Simulation summary

crystal, symmetry, case, theory, remark, result
"SiO2 (amorphous, 4.1 surface F per nm²)", -, "Cl atom (in BCl2; bonded to B; one of 2 alike) of reacted BCl3 (split into BCl2 (on O) and Cl (on Si)), surface concentration Γ = 0.69 nm⁻²", HSE06 ΔSCF on r²SCAN+rVV10 geometries, "its lab check passed, but had no case like this; one small patch, and a learned potential made the glass; the surface is metastable, as it has a lower form; other products may be lower", "Cl 2p3/2 binding energy (referenced to the vacuum level of the adsorbate-free surface, calibrated to one measured line) 206.33 eV"
gas-phase reaction TeCl(NEt2) → TeCl + NEt2, -, -, a collision-limit estimate on ωB97M(2)//PBE0-D3(BJ), not checked against measurements; spin-orbit coupling is treated only roughly, log₁₀ of the upper-bound high-pressure-limit rate coefficient in s⁻¹ at 200 °C -3.7; log₁₀ of the upper-bound high-pressure-limit rate coefficient in s⁻¹ at 300 °C 0.2; log₁₀ of the upper-bound high-pressure-limit rate coefficient in s⁻¹ at 400 °C 2.9
amorphous Al2O3 with 7.2 OH per nm², -, "(ethylcyclopentadienyl)(pyrrolyl)ruthenium adsorbed, 1.11 nm² cell, gas at 10 Pa", transition-state theory on r²SCAN+rVV10, not checked against measurements; one patch of a glass that a learned potential made; the slab has a lower form, "log10 θeq of the intact molecule at 250 °C, neglecting reactions 0.0"
"amorphous MoO3, OH coverage 4.1 nm⁻² (native MoOx model)", -, "tricarbonyl(trimethylenemethane)ruthenium adsorbed on a full inhibitor layer of (dimethylamino)trimethylsilane (bound by SiMe3(NMe2) + H* → SiC3H9* + C2H7N; 2.7 per nm²), surface cell area 1.46 nm²", transition-state theory on optB88-vdW//r²SCAN+rVV10, not checked against measurements; one patch of a glass that a learned potential made; with estimated vibrations, log10 of the first-order rate constant for molecular desorption in s⁻¹ at 150 °C 10.7; log10 of the first-order rate constant for molecular desorption in s⁻¹ at 250 °C 12.0; log10 of the first-order rate constant for molecular desorption in s⁻¹ at 350 °C 12.9
gas-phase dissociative electron attachment e⁻ + SiCl3(OSiMe3) → SiCl3⁻ + OSiMe3, -, -, B2GP-PLYP-D3(BJ)//ωB97X-D3(BJ), not checked against measurements, thermodynamic threshold energy at 0 K 3.09 eV
pristine Cu(111), -, "HfCl4 adsorbed on a full inhibitor layer of acetic acid (bound by AcOH → C2H3O2* + ½ H2; 6.7 per nm²), less one molecule per cell,, surface cell area 1.48 nm²", rev-vdW-DF2//r²SCAN+rVV10, "not checked against measurements; the inhibitors move aside, over an unknown barrier", molecular ΔE_ads (negative for binding) -1.82 eV
MeNH2 adsorbed on bare Rh(111), -, "molecular adsorption, coverage 1.01 nm⁻²", r²SCAN+rVV10, -, minimum N-Rh distance between adsorbate N and surface Rh 2.13 Å; largest change in d(C–N) from the free to the adsorbed molecule 0.014 Å; largest change in d(N–H) from the free to the adsorbed molecule 0.005 Å; largest change in d(C–H) from the free to the adsorbed molecule -0.004 Å
bulk SnO2 (P42/mnm) in which Ge substitutes for 6.25 mol% of the Sn (dopant density 1.7×10²¹ cm⁻³), -, "periodically repeated neutral dopants, lattice constants fixed at the undoped r2SCAN values, no SOC", r2SCAN, not checked against measurements, "doped-to-undoped conduction band velocity ratio at the filling level for one electron per dopant, corrected for supercell band folding 1; unfolded conduction band (CB) weight at the Fermi level for an electron density equal to the dopant density 98 %; proportion of conduction-band wavefunction weight on Ge sites at EF assuming one electron per dopant 3.9 %; host CB weight on the substitution site before doping (at EF for one electron per dopant) 3.2 %"
the gas-phase silylation ZnCl2 + Si2H6 → Zn(SiH3)Cl + SiH3Cl, -, -, ωB97X-D3(BJ), -, "ΔS‡(298 K, 1 bar) relative to separated reactants on the singlet surface -138.0 J/(mol K); ΔZPVE from the separated reactants to the singlet TS 4.7 kJ/mol"
gas-phase reaction SnCl2 + H2O → SnCl(OH) + HCl, -, -, transition-state theory on PBE0-D3(BJ)//ωB97M-V, not checked against measurements; the saddle lies below the separated products; the barrier from the reactants' complex may be much higher, log10 of the reaction frequency per molecule (s⁻¹) in 100 Pa of co-reactant at 200 °C -0.1; log10 of the reaction frequency per molecule (s⁻¹) in 100 Pa of co-reactant at 300 °C 0.4; log10 of the reaction frequency per molecule (s⁻¹) in 100 Pa of co-reactant at 400 °C 0.8
"amorphous mixed oxide of indium, gallium and zinc in the atomic proportions 3:2:1", -, "In atom (neighbours O at 2.04, 2.05, 2.12 and 2.34 Å; nearest metal Ga at 3.15 Å; 2.19 Å from the defect) at an O vacancy (charge +1; the missing O was bonded to 2 In and 2 Ga; nearest metals Ga at 1.8 Å, Ga at 1.9 Å, In at 2.2 Å, In at 2.4 Å and Ga at 3.5 Å)", r2SCAN, not checked against measurements; a learned potential made the glass; this method's Ga and In couplings were 30 to 70% too small in two measured radicals; the isotropic part lacks core polarization; this form is never the stable one in HSE06, ¹¹⁵In isotropic hyperfine coupling constant -28.7 MHz; ¹¹⁵In hyperfine coupling tensor principal component (smallest in magnitude) -23.2 MHz; ¹¹⁵In hyperfine coupling tensor principal component (intermediate in magnitude) -31.2 MHz; principal ¹¹⁵In hyperfine coupling constant of greatest magnitude -31.8 MHz
"HfO2 (amorphous, 6.7 surface F per nm²)", -, "inhibitor layer of aniline (bound by aniline → aniline*), surface cell area 1.19 nm²", ωB97M-V//r²SCAN+rVV10, r2SCAN+rVV10 missed its lab check on layers' densities and losses; one patch of a glass that a learned potential made; the slab has a lower form, reaction energy per added molecule from 0 to 0.8 per nm² -1.56 eV; reaction energy per added molecule from 0.8 to 1.7 per nm² -1.78 eV; reaction energy per added molecule from 1.7 to 2.5 per nm² -1.65 eV; reaction energy per added molecule from 2.5 to 3.3 per nm² -1.13 eV; reaction energy per added molecule from 3.3 to 4.2 per nm² -0.52 eV
rhombohedral LaAlO3, R-3c, tin dopant on a lanthanum site, DD-RSH-CAM, this method missed its lab check, most positive thermodynamically stable charge state 1 e; lower limit of the stable charge states -1 e
"aqueous conversion of [ZnCl2(H2O)2] (tetrahedral, singlet) to [ZnCl2(H2O)4] (octahedral, singlet)", -, H₂O(l) used to balance the equation, ωB97M-V/SMD//B3LYP-D4 with 12 explicit outer waters and a learned potential's vibrations, not checked against measurements; unsure by about 10 kJ/mol, standard-state Gibbs free energy change (25 °C) 9.0 kJ/mol
OsAl, Pm-3m, aluminum vacancy, r2SCAN, this method missed its lab check on diffusion in compounds; its lowest form is Os vacancy plus Os on Al's site; uses lower magnetic states in which it wasn't relaxed, effective defect formation energy in the stoichiometric compound at 300 °C 2.17 eV
non-crystalline InGaZnO4 formed by cooling at 3 kelvin per picosecond, -, "Zn atom (bonded to 5 O; 2.37 Å from the defect) at interstitial H (charge +1; as a hydroxyl; nearest metals Zn at 2.4 Å, Zn at 2.4 Å, In at 2.5 Å, Ga at 2.6 Å and Ga at 2.9 Å)", r2SCAN, such values missed their lab check; a learned potential made the glass; includes a lasting rearrangement of the glass, C_Q (e²qQ/h) of ⁶⁷Zn -19.1 MHz; ηQ 0.63
amorphous In-Zn oxide (In:Zn = 1:3), -, "In atom (bonded to 6 O; to 5 O without the defect; 2.72 Å from the defect) at interstitial H (charge +1; as a hydroxyl; nearest metals Zn at 2.1 Å, Zn at 2.4 Å, In at 2.6 Å, In at 2.7 Å and Zn at 2.7 Å)", r2SCAN, "not checked against measurements; a learned potential made the glass; includes a lasting rearrangement of the glass; without the cell's charged background, about 0.2 eV higher per unit of positive charge; with the core hole its sign may differ", "initial-state ΔBE(In 1s) vs. the In mean in the defect-free film 0.09 eV; ΔEB(In 1s, initial state) with respect to the same site in the defect-free cell -0.17 eV"
gaseous W(OMe)2⁺, -, cation of: dimethoxotungsten, ωB97M-V//ωB97X-D3(BJ), -, spin multiplicity of the ground state 4
bare TiN(100) surface, -, "reaction Hf(NMe2)4 → C8H23HfN4* + H* (by C-H scission, with the H going to the surface's N; Hf(NMe2)4 = tetrakis(dimethylamido)hafnium), surface cell area 1.16 nm²", r²SCAN+rVV10, -, length of the new H-N bond in the product 1.04 Å
the aqueous cleavage of the Ga-N bond of Ga(OH)2(H2O)-NHGa(OH)2(H2O) (a cluster model of GaN) by F⁻, -, "3 further explicit waters, etchant at 1 mol/L, a path on which the metal first binds the new group", ωB97M-V/C-PCM//B3LYP-D4, "this method missed its lab check; includes the metal's uptake of water; the metal may hold too few waters; forms with a further bridge, which can be much lower, were left out", "G_rel of the reactant complex (RC) at 25 °C, with the infinitely separated reactants set to zero 2.2 kJ/mol; G(TS1) − G(separated reactants) for Ga–F formation at 25 °C 15.7 kJ/mol; Gibbs free energy of the intermediate (bond intact, new non-water ligand on the metal) relative to the separated reactants at 25 °C -24.7 kJ/mol; free energy of the second transition state (Ga–N bond breaking) relative to the isolated reactants at 25 °C 16.7 kJ/mol; Gibbs energy ΔG of the post-reactive complex relative to the reactants at infinite separation (25 °C) -38.3 kJ/mol"
ordered Hf0.5Zr0.5O2, Pc, "oxygen vacancy, on the O sublattice with 2 Hf and 2 Zr neighbours, average bond length 2.19 Å, total magnetization 0 μB for q = 0 and 1 μB for q = -1, in a metastable structure at q = 0", HISS + one-dimensional multiphonon theory with HSE06 coupling, "near or past the s-wave limit, so it only shows fast capture; such values missed their lab check badly, and real capture can be far faster", "electron capture cross-section σn at 300 K via direct multiphonon emission, defect charge q = 0 before capture 3.2e-14 cm²"
amorphous Si44O66 cell representing SiOₓ at x = 1.5, -, "reaction Si-O + HF → Si-F + H-O of one molecule with one Si-O bond, at one 1.63 Å bond picked as typical, with the attacked Si bonded to 3 O and 1 Si, and the leaving O to 2 Si at an angle of 137° to the bond, with the molecule beside it, before it reacts", r²SCAN+rVV10, the glass is a bond-switching model, Si(attacked)–O(leaving) distance 1.63 Å; distance between the attacked Si and the F of the molecule 3.72 Å; distance d(F–H) between the molecule's F and the H being transferred 0.95 Å; distance between the leaving O and the transferred H 4.12 Å
NbN, Fm-3m, under [111] uniaxial tensile stress, PBEsol, "in r2SCAN the structure is unstable, or nearly so, even before it's strained", σ_true at 42.5% tensile strain 97.5 GPa; σ_true at 45% tensile strain 100.0 GPa; σ_true at 47.5% tensile strain 101.5 GPa; σ_true at 50% tensile strain 102.2 GPa; σ_true at 52.5% tensile strain 102.3 GPa; σ_true at 55% tensile strain 101.8 GPa
the gas-phase dissociation MoCl3(NCMe)2 → MoCl3(NCMe) + MeCN, -, NCMe: acetonitrile, PBE0-D3(BJ)//ωB97X-D3(BJ), not checked against measurements, "bond strength (BDE, 0 K) 1.10 eV"